r²SCAN+U gives Fe₈SiO₃(PO₄)(P₂O₇)₃ (space group P1) a density of 3.87 g/cm³ and an energy above competing phases of 18 meV/atom.

r²SCAN+rVV10 gives NH4Mo3S6·NH3 (space group P-1) a formation energy of -0.64 eV/atom.

r2SCAN meta-GGA gives CoSn4 (space group Ccce) (remark: the magnetic order is undecided) a largest atomic moment of 0.50 μB, a magnetisation of 0.00 T, a size of the spin polarisation at Fermi level of 0.00 % and a lead of parallel spins over the best other order of -2 meV per magnetic atom.

r2SCAN meta-GGA predicts that the (101̄1) face of BaGdO₂ (space group R3̄m) has a work function of 2.63 eV.

r²SCAN+rVV10 gives KNbSe₂ (space group Cm) a magnetic moment of 0.00 μB/atom.

vdW-DF3-opt2 gives BiAlO₃ (space group R3̄) a magnetic moment of 0.00 μB/atom.

HSE06 hybrid DFT gives CaCeSc4Nb6O24 (space group P-1) a calculated band gap of 3.60 eV.

r2SCAN meta-GGA gives Hf₄Sb₂N₃ (space group P3̄m1) a density of 11.03 g/cm³, an energy above competing phases of 113 meV/atom, a cohesive energy of 6.31 eV/atom and a states at Fermi level of 0.33 per eV per atom.

r2SCAN meta-GGA predicts that TlBa₂TaO₆ (space group Fm3̄m) has a volume of 15.0 Å³/atom.

r2SCAN meta-GGA gives VCr2C2 (space group Cmcm) a formation energy of -0.17 eV/atom.

r2SCAN meta-GGA gives the (100) face of RhIrP (space group F4̄3m) a work function of 5.02 eV.

r2SCAN meta-GGA gives Mn₂Fe₂Rh₅Hg₃ (space group Cmme) an elongation of the equilibrium shape of 1.01, a flatness of the equilibrium shape of 4.04, a share of the equilibrium shape on its main form of face of 68 %, a mean surface energy of the equilibrium shape of 0.73 J/m², a formation energy of a 5 nm particle of -0.081 eV per atom and a sphericity of the equilibrium shape of 0.67.